Simulation summary

Task: estimate the HSE06+D3(BJ) result for substitutional Sb on the S site (Sb_S) (site 2 of 3) in ordered ZrS1.5Te0.5 [C2/m] (1 in every 18 substituted) (remark: doubtful: it includes the strain energy of another functional's geometry).
Answer: substitution energy 3.11 eV

Task: estimate the hybrid DFT (HSE06) result for substitutional Na on the Hg site (Na_Hg) in AgCuHgGeTe4 [I-4] (1 in every 5 substituted).
Answer: substitution energy -0.83 eV

Q: What does DFT-LDA give for substitutional Sb on the S site (Sb_S) (next to 1 Cu and 3 Ti) in Cu2Ti3CrS8 [R-3m] (1 in every 16 substituted) (remark: not the ground state; doubtful: it includes the strain energy of another functional's geometry)?
A: The substitution energy is 3.00 eV.

Task: estimate the DFT (r2SCAN) result for substitutional Sn on the Ge site (Sn_Ge) (next to 1 Al and 3 Ge) in AlGeP [P3m1] (1 in every 8 substituted).
Answer: substitution energy 0.60 eV

Q: What does DFT (PBEsol) give for substitutional Hf on the In site (Hf_In) in chalcopyrite silver indium telluride (1 in every 8 substituted)?
A: The substitution energy is 0.38 eV.

Q: What does PBEsol+D3(BJ) give for Sn substituting for Al in Al2CS [P-4m2] (1 in 16) (remark: doubtful: it includes the strain energy of another functional's geometry)?
A: The substitution energy is 1.86 eV.

Q: What does DFT (r2SCAN) give for substitutional Rh on the Ir site (Rh_Ir) in CrIr [P-6m2] (1 in every 18 substituted)?
A: The substitution energy is 0.26 eV.

Task: estimate the r²SCAN+D3(BJ)-ATM result for Hf substituting for Ta (site 3 of 3) in Ta5Mo [C2/m] (1 in 20).
Answer: substitution energy 0.40 eV